Q: What does r2SCAN+rVV10 give for NiGa2Nb8Te8 (space group I222)?
A: The enthalpy of formation is -0.5 eV atom⁻¹.

Task: estimate the r2SCAN+rVV10 result for triclinic Sc(AsF₆)F₂ (space group P1̄, No. 2).
Answer: mass density 3.40 g/cm^3, formation energy with respect to competing phases -24 meV atom⁻¹ and atomisation energy per atom 4.52 eV atom⁻¹

Task: estimate the r2SCAN+rVV10 result for YbGeN2 (space group I-42d).
Answer: enthalpy of formation -0.8 eV atom⁻¹

Task: estimate the r2SCAN+U+rVV10 result for the (100) facet of orthorhombic magnesium manganese silicate (space group Pnma, No. 62).
Answer: E_vac − E_VBM 4.6 eV

Task: estimate the r2SCAN+U+rVV10 result for YVI5 (space group P-3).
Answer: mean atomic volume 38 Å^3/atom

Task: estimate the HSE06 result for Ag3W2O8 (space group C2/m) (remark: the magnetic order is undecided).
Answer: maximum magnetic moment on an individual atom 0.53 Bohr magnetons and μ_0M 0.05 T

Q: What does r2SCAN+rVV10 give for orthorhombic CoCu₂GeAs₃ (space group Imm2, No. 44)?
A: The maximum magnetic moment on an individual atom is 1.45 Bohr magnetons, the μ_0M is 0.00 T, the magnitude of the spin polarization at the Fermi level is 0.00 % and the energy advantage of parallel spin alignment over the best alternative arrangement is -7 meV per magnetic atom.

Task: estimate the r2SCAN+rVV10 result for orthorhombic Pd₃InAs₃ (space group Pmn2₁, No. 31).
Answer: enthalpy of formation -0.4 eV atom⁻¹

Task: estimate the r2SCAN+rVV10 result for monoclinic AuGaHfO₃ (space group P2₁/c, No. 14).
Answer: mean atomic volume 13 Å^3/atom

Task: estimate the r²SCAN result for the (112̄3) facet of rhombohedral cesium iodate (space group R3m, No. 160).
Answer: E_surf 0.3 J m⁻²

Q: What does r²SCAN give for cubic iron ditelluride (space group Pa3̄, No. 205)?
A: The maximum magnetic moment on an individual atom is 3.18 Bohr magnetons, the μ_0M is 0.00 T, the magnitude of the spin polarization at the Fermi level is 0.00 % and the energy advantage of parallel spin alignment over the best alternative arrangement is -66 meV per magnetic atom.

Q: What does r²SCAN give for tetragonal NaSr₅Ti₄V₂N₁₂ (space group P4mm, No. 99)?
A: The total magnetic moment per atom is 0.0 μB/atom.

Q: What does r²SCAN give for triclinic Co₂MnO₅(OH) (space group P1, No. 1)?
A: The mean atomic volume is 10 Å^3/atom.

Q: What does r2SCAN+rVV10 give for triclinic Al₂Zr₃P₈O₂₄F₁₀ (space group P1̄, No. 2)?
A: The mean atomic volume is 13 Å^3/atom.

Task: estimate the r²SCAN result for trigonal LaNi₃Sb₂O₁₂ (space group P3̄, No. 147) (remark: the magnetic order is undecided).
Answer: total magnetic moment per atom 0.2 μB/atom

Q: What does a test of r2SCAN+U+rVV10's magnetic order (no splitting calculated) give for monoclinic molybdenum(II) bromide (space group P2₁/c, No. 14) (remark: not an altermagnet)?
A: The HSE06 mean altermagnetic band splitting is 0.000 eV.

Q: What does r2SCAN+rVV10 give for orthorhombic Bi₂IrO₇ (space group Imma, No. 74)?
A: The enthalpy of formation is -0.8 eV atom⁻¹.

Task: estimate the r²SCAN result for NiGa2ZrN4 (space group Cm).
Answer: mean atomic volume 12 Å^3/atom

Q: What does r²SCAN give for rhombohedral Gd₂Zn₂O₅ (space group R3̄m, No. 166)?
A: The total magnetic moment per atom is 0.0 μB/atom.

Q: What does r²SCAN give for rhombohedral Co₂Ru₅ (space group R3̄m, No. 166)?
A: The mass density is 11.42 g/cm^3, the formation energy with respect to competing phases is 134 meV atom⁻¹, the atomisation energy per atom is 5.71 eV atom⁻¹ and the density of states at the Fermi energy is 0.96 per eV per atom.

Task: estimate the r2SCAN+U result for hexagonal HfTi₂O₅ (space group P6₃/mmc, No. 194).
Answer: total magnetic moment per atom 0.0 μB/atom

Q: What does r2SCAN+U, by a search for non-collinear orders give for triclinic Fe₃MoO₆ (space group P1̄, No. 2)?
A: The total magnetic moment allowing for noncollinear order is 2.00 μB per formula unit.

Q: What does r²SCAN give for orthorhombic Co₄Rh₅Pt (space group Amm2, No. 38)?
A: The maximum magnetic moment on an individual atom is 2.23 Bohr magnetons, the μ_0M is 1.17 T, the magnitude of the spin polarization at the Fermi level is 8 % and the energy advantage of parallel spin alignment over the best alternative arrangement is 74 meV per magnetic atom.

Q: What does r2SCAN+U give for Mn2IrO6 (space group P-421m)?
A: The enthalpy of formation is -1.6 eV atom⁻¹.